[r2SCAN meta-GGA] diamond cubic Si [Fd-3m], interstitial N next to interstitial O, charge -1, Cs symmetry, local vibrational mode: the 3rd highest of 5, mainly a stretch of Si-N: fraction of the mode's kinetic energy localized on the defect's N atom = 0.76, fractional contribution to the mode kinetic energy from a Si neighbour 1.75 Å away from the N of the defect = 0.18, fractional contribution to the mode kinetic energy from a Si neighbour 1.74 Å away from the N of the defect = 0.04, angle between ⟨100⟩ and the displacement of the defect N atom = 8 deg
[rev-vdW-DF2] bare monoclinic ZrO2(-111) substrate, ordered monolayer of the phosphonic acid C10H6F17O3P (R-PO(OH)2 → RPO3H* + H*, R = 1H,1H,2H,2H-perfluorodecyl, H* on a surface anion), 3.38 molecules per nm², 3 per cell (remark: this kind of calculation missed its lab check; protons moved, so the layer isn't quite the equation's product): monolayer thickness d between the uppermost atoms of the uncoated substrate and of the molecules, neglecting H = 13.9 Å